Calculated properties

Task: estimate the HSE06 hybrid DFT result for GeSi in #45.
Answer: V/N 19 Å³/atom